First-principles data

We ran HSE06 hybrid DFT on Ni₄PtLa (Cmmm, #65) and found that its density of states within about 0.4 eV of the Fermi energy is 0.314 states/eV per atom, its spin polarization near E_F is -24.85 % and its largest local magnetic moment (spin contribution) is 0.820 Bohr magnetons.

We ran r2SCAN+SOC on the (100) surface plane of Pd₂Sc₂Ca (P4/mbm, #127) (t_film = 11.7 Å) and found that its work function is 3.61 eV.

When a (11-20) film of ScMoC2 (about 8 Å thick (on the ordered crystal's own axes)) is calculated with HISS, the density of states within about 0.2 eV of the Fermi energy is 0.319 states/eV per atom.

We ran GGA-PBEsol on Cd at the Mg position in La₄Mg₃ (Cmmm, #65) (1 in every 12 substituted) and found that its density of states within about 0.4 eV of the Fermi energy is 1.372 states/eV per atom.

We ran rSCAN on Al₂CuPSe₂ (F222, #22) (remark: doubtful: the result may have an error that comes from the set-up or the analysis) and found that its electron effective mass m* is 0.39 m_e.

We ran r2SCAN meta-GGA on Hf4O2N3 (Cm) and found that its formation energy per atom is -2.43 eV atom⁻¹.

When the (110) surface plane of Ru₂WTi₃ (P4/mmm, #123) (t_film = 8.7 Å) is calculated with HSE06 hybrid DFT, the work function is 4.64 eV.

We ran r2SCAN+D3(BJ)-ATM+SOC on the (100) surface of CsTiSeS2 (P-1) (21.5 Å film) (remark: doubtful: it includes the strain energy of another functional's geometry) and found that its surface energy γ is 0.35 J m⁻².

When AgRhF₆ (R3̄, #148) is calculated with GGA-PBEsol, the density of states within about 0.4 eV of the Fermi energy is 0.660 states/eV per atom, the spin polarization near E_F is -46.96 % and the largest local magnetic moment (spin contribution) is 0.806 Bohr magnetons.

When the (110) surface of Ti2Pd2GaBi (I-42d) (8.6 Å film) is calculated with GGA-PBEsol, the surface energy γ is 1.58 J m⁻².

We ran TM on CuPt₂ (Cmcm, #63) (remark: doubtful: it includes the strain energy of another functional's geometry) and found that its formation energy per atom is -0.10 eV atom⁻¹.

When Pt substituting for Li in Na2Li2RuO4 (C2/m) (1 in 6) is calculated with r2SCAN meta-GGA (remark: not the ground state), the cell spin magnetic moment is 7 Bohr magnetons and the largest local magnetic moment (spin contribution) is 1.386 Bohr magnetons.

When the (001) surface plane of magnesium sesquicarbide (Mg₂C₃) (Pnnm, #58) (t_film = 9.3 Å) is calculated with SCAN, the calculated E_g (direct) is 1.268 eV.

We ran MACE-MPA-0+D3(BJ) (machine-learned potential) on AlIrBaO₆ (P312, #149) and found that its formation energy per atom is -1.97 eV atom⁻¹.

We ran GGA-PBEsol on the (110) surface plane of AlNbC (P4/nmm, #129) (t_film = 4.4 Å) and found that its surface energy γ is 1.53 J m⁻².

When the (311) surface plane of Ir₃V (Pm3̄m, #221) (t_film = 4.6 Å) is calculated with MACE-MPA-0 (machine-learned potential), the surface energy γ is 2.91 J m⁻².

When VCa₆S₄O₄ (I4/mmm, #139) is calculated with BLYP, the density of states within about 0.4 eV of the Fermi energy is 0.192 states/eV per atom, the spin polarization near E_F is 99.85 % and the largest local magnetic moment (spin contribution) is 0.991 Bohr magnetons.

We ran r2SCAN+rVV10 on the (10-10) surface of ZrFeSb (P63mc) (11.2 Å film) and found that its density of states within about 0.2 eV of the Fermi energy is 0.457 states/eV per atom, its spin polarization near E_F is -26.55 % and its largest local magnetic moment (spin contribution) is 3.029 Bohr magnetons.

We ran r2SCAN meta-GGA on BiIn₄P₃ (Imma, #74) and found that its crystallographic density D_x is 5.251 g/cc, its average distance from each atom to its closest neighbor is 2.600 angstrom, its a-axis lattice constant is 8.648 angstrom, its length of lattice vector b is 10.35 angstrom, its unit cell dimension c is 10.76 angstrom and its avg. distance from Bi to its 4 NNs is 2.830 angstrom.

We ran r2SCAN meta-GGA on the (0001) surface plane of Sc₃YMg₃ (P6₃/m, #176) (t_film = 10.5 Å) and found that its density of states within about 0.2 eV of the Fermi energy is 1.628 states/eV per atom.

We ran GGA-PBEsol on neutral interstitial Li in SnPb₃Se₄ (I4/mmm, #139) (supercell size: 32 atoms, reference: pure elements) (remark: doubtful: it includes the strain energy of another functional's geometry) and found that its defect formation enthalpy ΔH_f is -0.31 eV.

When YPt3P (I4mm) is calculated with r2SCAN meta-GGA, the density of states within about 0.4 eV of the Fermi energy is 0.388 states/eV per atom.

We ran HSE06 hybrid DFT on CoFe₄Zr₅ (P4/mmm, #123) and found that its calculated E_gap is 0.00 eV.

We ran r2SCAN meta-GGA on RhNb₄Ti₄ (I4/mmm, #139) and found that its density of states within about 0.4 eV of the Fermi energy is 1.286 states/eV per atom.

When the (100) surface plane of WV₂TiN₂ (Imm2, #44) (t_film = 7.9 Å) is calculated with HSE12 (remark: doubtful: it includes the strain energy of another functional's geometry), the surface energy γ is 2.01 J m⁻².

We ran GGA-PBEsol on a slab model of the (101) surface of Ga₃Nb₅ (~11 Å thick, outermost Nb replaced by W) and found that its work function is 4.44 eV.

When the (110) surface plane of RhIrFeSc (F4̄3m, #216) (t_film = 4.4 Å) is calculated with BLYP, the calculated E_gap is 0.00 eV.

When ThSe₂Cl₂ (C2/m, #12) is calculated with rVV10, the lowest zone-center optical phonon frequency (negative if imaginary) is 36.90 cm⁻¹.

We ran sX-LDA on the (112̄0) surface plane of MgCa₂O₃ (P3̄m1, #164) (t_film = 6.5 Å) (remark: doubtful: it includes the strain energy of another functional's geometry) and found that its surface energy γ is 1.68 J m⁻².

We ran r2SCAN+SOC on neutral interstitial B in AgYMg₂ (Cmcm, #63) (supercell size: 32 atoms) and found that its density of states within about 0.4 eV of the Fermi energy is 0.563 states/eV per atom.

When TlHg₂CsTe₃Se (P1, #1) is calculated with PET-MAD-S 1.6+D3(BJ) (machine-learned potential), the v_t (polycrystal) is 1.101 km s⁻¹ and the elastic Debye temperature θ_D is 107.6 K.

When a 2D slab of Si₂Se is calculated with DFT-LDA, the ionization potential (IP) is 4.65 eV.